DFT results

KBa3GeCl3 [Pm-3m] by HSEsol -> ρ 3.87 g/cm^3, ΔE vs. competing phases 26 meV per atom
VCl2F [Fddd] by r2SCAN meta-GGA -> atomic volume 21.9 Å³/atom
Li2FeO3 [P21/c] by r²SCAN+U -> atomic volume 8.4 Å³/atom
BaLu2HfO6 [R3] by r2SCAN meta-GGA -> magnetization M 0.00 Bohr magnetons per atom
GeH3Br [P21/c] by r²SCAN+D4 -> atomic volume 17.5 Å³/atom
YSnAsP [P4/nmm] by the learned potential PET-MAD, at its own relaxed structure and not DFT's -> mean atomic volume of the MLFF-optimized structure 24.00 Å³/atom, MLFF-predicted E_form after MLFF relaxation -0.884 eV/atom, formation energy with respect to competing phases, with relaxations and energies from the same ML interatomic potential 91 meV per atom
LiLuO2 [P21/m] by HSE06 hybrid DFT -> magnetization M 0.00 Bohr magnetons per atom
EuSbO4 [P2/c] by r2SCAN meta-GGA -> atomic volume 13.3 Å³/atom